Simulation summary

F₆TeZn (R-3) was studied in r²SCAN, where its volume equals 14.4 Å³/atom.